[r²SCAN] DySr2SbO6 in P2_1/c: electrons per atom (filled shells, Dy 5d) = 1.3, band centre from the valence band top (filled shells, Dy 5d) = -2.16 eV, electrons per atom (filled shells, Sb 5s) = 0.7, band centre from the valence band top (filled shells, Sb 5s) = -7.00 eV, electrons per atom (filled shells, Sb 5p) = 1.1, band centre from the valence band top (filled shells, Sb 5p) = -3.81 eV
[r2SCAN+U+rVV10] In2CrCl4 in I4/mmm: electrons per atom (filled shells, In 5s) = 1.9, band centre from the Fermi level (filled shells, In 5s) = -4.04 eV, electrons per atom (filled shells, In 5p) = 0.6, electrons per atom (filled shells, Cr 3d) = 4.6, band centre from the Fermi level (filled shells, Cr 3d) = -2.93 eV, electrons per atom (filled shells, Cl 3p) = 5.5
[r²SCAN] LaAgPb in P63mc: electrons per atom (filled shells, Pb 6s) = 1.5, band centre from the Fermi level (filled shells, Pb 6s) = -9.10 eV, electrons per atom (filled shells, Pb 6p) = 3.1, band centre from the Fermi level (filled shells, Pb 6p) = -2.09 eV
[r²SCAN] Ga6Pd7Zr4 in Im-3m: electrons per atom (filled shells, Zr 4d) = 2.9, band centre from the Fermi level (filled shells, Zr 4d) = -2.42 eV, electrons per atom (filled shells, Pd 4d) = 9.2, band centre from the Fermi level (filled shells, Pd 4d) = -3.86 eV, electrons per atom (filled shells, Ga 4s) = 1.2, band centre from the Fermi level (filled shells, Ga 4s) = -6.88 eV
[r2SCAN+U+rVV10] Fe2Rb2I7 in Cm: electrons per atom (filled shells, Rb 4p) = 6.0, band centre from the valence band top (filled shells, Rb 4p) = -10.09 eV, electrons per atom (filled shells, Fe 3d) = 6.2, band centre from the valence band top (filled shells, Fe 3d) = -4.64 eV, electrons per atom (filled shells, I 5p) = 5.5, band centre from the valence band top (filled shells, I 5p) = -1.40 eV
[r²SCAN] Ga2AgSc in Cmcm: electrons per atom (filled shells, Sc 3d) = 1.8, band centre from the Fermi level (filled shells, Sc 3d) = -1.89 eV, electrons per atom (filled shells, Ag 4d) = 9.7, band centre from the Fermi level (filled shells, Ag 4d) = -5.83 eV, electrons per atom (filled shells, Ga 4s) = 1.1, band centre from the Fermi level (filled shells, Ga 4s) = -7.02 eV
[r²SCAN] Ta2Ni3Pt2 in C2/m: electrons per atom (filled shells, Ta 5d) = 4.0, band centre from the Fermi level (filled shells, Ta 5d) = -3.50 eV, electrons per atom (filled shells, Ni 3d) = 8.8, band centre from the Fermi level (filled shells, Ni 3d) = -2.26 eV, electrons per atom (filled shells, Pt 5d) = 8.9, band centre from the Fermi level (filled shells, Pt 5d) = -4.29 eV
[r2SCAN+U] thortveitite-type chromium(II) pyrophosphate: electrons per atom (filled shells, Cr 3d) = 4.4, band centre from the valence band top (filled shells, Cr 3d) = -1.50 eV, electrons per atom (filled shells, P 3p) = 0.9, band centre from the valence band top (filled shells, P 3p) = -7.62 eV, electrons per atom (filled shells, O 2p) = 4.9, band centre from the valence band top (filled shells, O 2p) = -5.52 eV
[r2SCAN+rVV10] ZrInSe2 in P-3m1: electrons per atom (filled shells, In 5s) = 1.7, band centre from the Fermi level (filled shells, In 5s) = -4.25 eV, electrons per atom (filled shells, In 5p) = 1.2, electrons per atom (filled shells, Zr 4d) = 2.9, electrons per atom (filled shells, Se 4p) = 4.5, band centre from the Fermi level (filled shells, Se 4p) = -3.87 eV
[r2SCAN+rVV10] C18H12N2S2 in C2: electrons per atom (filled shells, S 3p) = 3.5, band centre from the valence band top (filled shells, S 3p) = -3.56 eV
[r2SCAN+rVV10] Bi3AuPd4Ba2 in P-4m2: electrons per atom (filled shells, Bi 6s) = 1.8, band centre from the Fermi level (filled shells, Bi 6s) = -11.20 eV, electrons per atom (filled shells, Bi 6p) = 3.7, band centre from the Fermi level (filled shells, Bi 6p) = -2.86 eV
[r²SCAN] La2MgRh3Sb4 in P-4m2: electrons per atom (filled shells, La 5d) = 2.2, band centre from the Fermi level (filled shells, La 5d) = -2.48 eV, electrons per atom (filled shells, La 4f) = 0.2, band centre from the Fermi level (filled shells, La 4f) = -1.59 eV, electrons per atom (filled shells, Rh 4d) = 8.5, band centre from the Fermi level (filled shells, Rh 4d) = -2.54 eV
[r²SCAN] Zn5Cu2 in C2/c: electrons per atom (filled shells, Cu 3d) = 9.8, band centre from the Fermi level (filled shells, Cu 3d) = -3.43 eV, electrons per atom (filled shells, Zn 3d) = 10, band centre from the Fermi level (filled shells, Zn 3d) = -7.89 eV
[r2SCAN+rVV10] C10H10AgBF4N4S in P21212: electrons per atom (filled shells, F 2p) = 5.6, band centre from the valence band top (filled shells, F 2p) = -4.25 eV
[r²SCAN] Cu(SO2)2(PF6)2 in Fdd2: electrons per atom (filled shells, O 2p) = 4.7, band centre from the valence band top (filled shells, O 2p) = -3.66 eV, electrons per atom (filled shells, F 2p) = 5.6, band centre from the valence band top (filled shells, F 2p) = -3.54 eV
[r²SCAN] Y3Co6Al2 in Im-3m: electrons per atom (filled shells, Y 4d) = 2.3, band centre from the Fermi level (filled shells, Y 4d) = -2.15 eV, electrons per atom (filled shells, Co 3d) = 7.8, band centre from the Fermi level (filled shells, Co 3d) = -2.18 eV, electrons per atom (filled shells, Al 3p) = 2.5, band centre from the Fermi level (filled shells, Al 3p) = -2.90 eV
[r²SCAN] Y2Pd3Ga5 in Ibam: electrons per atom (filled shells, Ga 4p) = 2.2, band centre from the Fermi level (filled shells, Ga 4p) = -3.18 eV
[r²SCAN] BaPt2Cu in R3m: electrons per atom (filled shells, Ba 5p) = 6.0, band centre from the Fermi level (filled shells, Ba 5p) = -13.99 eV, electrons per atom (filled shells, Pt 5d) = 9.2, band centre from the Fermi level (filled shells, Pt 5d) = -3.30 eV, electrons per atom (filled shells, Cu 3d) = 9.8, band centre from the Fermi level (filled shells, Cu 3d) = -2.92 eV
[r²SCAN] InRu2Zr3 in P4/mmm: electrons per atom (filled shells, In 5p) = 2.3, band centre from the Fermi level (filled shells, In 5p) = -2.75 eV
[r²SCAN] PdCeRa2O6 in Fm-3m: electrons per atom (filled shells, Ce 5d) = 1.7, band centre from the valence band top (filled shells, Ce 5d) = -2.87 eV, electrons per atom (filled shells, Ce 4f) = 1.0, band centre from the valence band top (filled shells, Ce 4f) = -1.45 eV, electrons per atom (filled shells, Pd 4d) = 7.9, band centre from the valence band top (filled shells, Pd 4d) = -3.36 eV
[r²SCAN] Dion–Jacobson Nb2PrRbO7 in Imma: electrons per atom (filled shells, Rb 4p) = 6.0, band centre from the valence band top (filled shells, Rb 4p) = -8.88 eV, electrons per atom (filled shells, Pr 5d) = 1.2, band centre from the valence band top (filled shells, Pr 5d) = -2.50 eV, electrons per atom (filled shells, Nb 4d) = 2.5, band centre from the valence band top (filled shells, Nb 4d) = -3.55 eV
[r²SCAN] InPd2Y3 in P4/mmm: electrons per atom (filled shells, In 5p) = 2.3, band centre from the Fermi level (filled shells, In 5p) = -2.05 eV
[r²SCAN] ordered ZnIn1.5Ga3.5 in P2/m: electrons per atom (filled shells, Zn 3d) = 9.9, band centre from the Fermi level (filled shells, Zn 3d) = -7.86 eV, electrons per atom (filled shells, In 5s) = 1.3, band centre from the Fermi level (filled shells, In 5s) = -4.51 eV, electrons per atom (filled shells, In 5p) = 1.7, band centre from the Fermi level (filled shells, In 5p) = -3.88 eV
[r²SCAN] monoclinic yttrium orthoborate: electrons per atom (filled shells, Y 4d) = 1.1, band centre from the valence band top (filled shells, Y 4d) = -2.57 eV, electrons per atom (filled shells, B 2p) = 1.0, band centre from the valence band top (filled shells, B 2p) = -5.01 eV, electrons per atom (filled shells, O 2p) = 4.9, band centre from the valence band top (filled shells, O 2p) = -2.39 eV
[r²SCAN] NiTaTi in Fmmm: electrons per atom (filled shells, Ti 3d) = 2.9, band centre from the Fermi level (filled shells, Ti 3d) = -1.60 eV, electrons per atom (filled shells, Ta 5d) = 4.2, band centre from the Fermi level (filled shells, Ta 5d) = -2.08 eV, electrons per atom (filled shells, Ni 3d) = 8.7, band centre from the Fermi level (filled shells, Ni 3d) = -2.77 eV
[r²SCAN] Pd2Y5Sb in I4/mcm: electrons per atom (filled shells, Sb 5p) = 3.9, band centre from the Fermi level (filled shells, Sb 5p) = -3.20 eV
[r²SCAN] SrRhCu in C2/m: electrons per atom (filled shells, Rh 4d) = 8.8, band centre from the Fermi level (filled shells, Rh 4d) = -1.79 eV, electrons per atom (filled shells, Cu 3d) = 9.8, band centre from the Fermi level (filled shells, Cu 3d) = -2.78 eV
[r2SCAN+rVV10] Ba4N2ClF in R-3m: electrons per atom (filled shells, F 2p) = 5.7, band centre from the valence band top (filled shells, F 2p) = -5.74 eV
[r2SCAN+rVV10] ordered CdTe0.8S0.2 in R3m: electrons per atom (filled shells, S 3p) = 5.2, band centre from the valence band top (filled shells, S 3p) = -2.71 eV
[r2SCAN+rVV10] LiSb2F7 in Pnma: electrons per atom (filled shells, Sb 5s) = 1.6, band centre from the valence band top (filled shells, Sb 5s) = -4.93 eV, electrons per atom (filled shells, Sb 5p) = 1.2, band centre from the valence band top (filled shells, Sb 5p) = -3.67 eV, electrons per atom (filled shells, F 2p) = 5.6, band centre from the valence band top (filled shells, F 2p) = -3.29 eV
[r²SCAN] ZnCu2SiTe2Se2 in C2: electrons per atom (filled shells, Cu 3d) = 9.8, band centre from the valence band top (filled shells, Cu 3d) = -2.14 eV, electrons per atom (filled shells, Zn 3d) = 10, band centre from the valence band top (filled shells, Zn 3d) = -7.57 eV, electrons per atom (filled shells, Si 3p) = 2.4, electrons per atom (filled shells, Te 5s) = 1.8
[r²SCAN] Pd3MnGe2 in Pnma: electrons per atom (filled shells, Mn 3d) = 5.5, band centre from the Fermi level (filled shells, Mn 3d) = -3.39 eV, electrons per atom (filled shells, Pd 4d) = 9.3, band centre from the Fermi level (filled shells, Pd 4d) = -3.71 eV, electrons per atom (filled shells, Ge 4s) = 1.5, band centre from the Fermi level (filled shells, Ge 4s) = -9.45 eV